Simulation summary

r²SCAN+rVV10 run on model Ru native oxide: disordered RuO2 overlayer on Ru(0001), 3.8 OH per nm², WF6 adsorbed, 1.57 nm² cell (remark: includes a rearrangement of the surface; one patch of a glass that a learned potential made) finished: shortest distance from the molecule's W to the surface's O = 2.01 Å, shortest distance from the molecule's F to the surface's Ru = 2.16 Å, elongation of the molecule's most stretched W-F bond on adsorption = 11 %, net Bader charge of the adsorbed molecule = -0.23 e